{"formula": "zirconium nickel phosphide (ZrNiP)", "sg": "P6̄m2", "xc": "r2SCAN meta-GGA", "CIE 1976 lightness": 71, "a* value": 0.00, "CIELAB b*": -1, "C*": 1}
{"formula": "MnNiCu2", "sg": "I4/mmm", "xc": "r2SCAN meta-GGA", "CIE 1976 lightness": 80, "a* value": 0.00, "CIELAB b*": 0.00, "C*": 0.00}
{"formula": "intermetallic La₃In₂Al", "sg": "P3̄m1", "xc": "r2SCAN meta-GGA", "CIE 1976 lightness": 82, "a* value": -5, "CIELAB b*": -1, "C*": 5}
{"formula": "zirconium aluminum germanide (ZrAl₂Ge)", "sg": "I4/mmm", "xc": "r2SCAN meta-GGA", "CIE 1976 lightness": 81, "a* value": 0.00, "CIELAB b*": -1, "C*": 1}
{"formula": "zirconium vanadium germanide (ZrV₆Ge₆)", "sg": "P6/mmm", "xc": "r2SCAN meta-GGA", "CIE 1976 lightness": 75, "a* value": 1, "CIELAB b*": 3, "C*": 3}
{"formula": "Y3Zn2Al7", "sg": "R-3m", "xc": "r2SCAN meta-GGA", "CIE 1976 lightness": 83, "a* value": 0.00, "CIELAB b*": 1, "C*": 1}
{"formula": "intermetallic SrPd₄Zn₈", "sg": "I4/mmm", "xc": "r2SCAN meta-GGA", "CIE 1976 lightness": 85, "a* value": 0.00, "CIELAB b*": 10, "C*": 10}
{"formula": "CaRhGa3", "sg": "I4mm", "xc": "r2SCAN meta-GGA", "CIE 1976 lightness": 87, "a* value": -3, "CIELAB b*": 14, "C*": 15}